Calculated properties

r²SCAN predicts that SrCO3 in P21/m has a net magnetic moment μ of 0.00 μ_B/atom.

r2SCAN+U+rVV10 predicts that CaCrF5 in C2/c has a net magnetic moment μ of 0.00 μ_B/atom.

PBE gives Na2GaH5 in C2/m a net magnetic moment μ of 0.00 μ_B/atom.

r²SCAN gives FeCo3 in P4/mmm a net magnetic moment μ of 2.16 μ_B/atom.

r2SCAN+U predicts that beta-gallium oxide hydroxide in Pmn21 has a net magnetic moment μ of 0.00 μ_B/atom.

PBE predicts that Li5Cr2As4 in I-4 has a net magnetic moment μ of 0.45 μ_B/atom.

r2SCAN+U predicts that Cs2ScCrF6 in Fm-3m (remark: the magnetic order is undecided) has a net magnetic moment μ of 0.50 μ_B/atom.

r²SCAN gives Rb2NaFe2S4 in C2/m a net magnetic moment μ of 0.00 μ_B/atom.

r2SCAN+U predicts that RbCoF4 in Cmcm has a net magnetic moment μ of 0.00 μ_B/atom.

PBE0 gives Li2Mg(CO3)2 in P-1 a net magnetic moment μ of 0.00 μ_B/atom.

r²SCAN predicts that VCr4Al2C3 in R-3m has a net magnetic moment μ of 0.52 μ_B/atom.

r²SCAN predicts that SmFeC2 in Amm2 (remark: 4f moments left out) has a net magnetic moment μ of 0.00 μ_B/atom.

r²SCAN predicts that Gd4CN2Se in R-3m (remark: the magnetic order is undecided) has a net magnetic moment μ of 0.00 μ_B/atom.

r²SCAN predicts that LiCrS2 in Fd-3m has a net magnetic moment μ of 0.75 μ_B/atom.

r2SCAN+rVV10 predicts that KNaSi8 in P2/m has a net magnetic moment μ of 0.00 μ_B/atom.

PBE predicts that Cs3LuCl6 in R-3c has a net magnetic moment μ of 0.00 μ_B/atom.

r²SCAN predicts that BaSr2V2O8 in R-3m has a net magnetic moment μ of 0.00 μ_B/atom.

r²SCAN gives Ag3Sb in P4/mmm a net magnetic moment μ of 0.00 μ_B/atom.

r2SCANh gives KNO3 in R3m a net magnetic moment μ of 0.00 μ_B/atom.

PBE gives Mn2BS4 in Fd-3m a net magnetic moment μ of 0.43 μ_B/atom.

PBE gives EuSi2O5 in C2/c a net magnetic moment μ of 0.87 μ_B/atom.

r2SCAN+rVV10 gives Li3PdGe in P63mc a net magnetic moment μ of 0.00 μ_B/atom.

HSE06 predicts that KCu3O2 in P-3m1 has a net magnetic moment μ of 0.00 μ_B/atom.

r2SCAN+U predicts that La2ZnVO6 in P21/c has a net magnetic moment μ of 0.10 μ_B/atom.

r2SCAN+rVV10 gives monoclinic ZrO2 in P21/c a net magnetic moment μ of 0.00 μ_B/atom.

HSEsol predicts that Cs2RbI3 in C2/m has a net magnetic moment μ of 0.00 μ_B/atom.

r²SCAN predicts that K2UTcO6 in P4/mmm has a net magnetic moment μ of 0.02 μ_B/atom.

r²SCAN gives HfMo2N in P4/nmm a net magnetic moment μ of 0.00 μ_B/atom.

r2SCAN+U gives Sr2Ni2O5 in Pbam a net magnetic moment μ of 0.22 μ_B/atom.

r²SCAN gives GdZnTl in P63/mmc a net magnetic moment μ of 2.50 μ_B/atom.

r²SCAN predicts that LiIrSi in P4/nmm has a net magnetic moment μ of 0.00 μ_B/atom.

r²SCAN predicts that Mg3TeS2 in P42/mnm has a net magnetic moment μ of 0.00 μ_B/atom.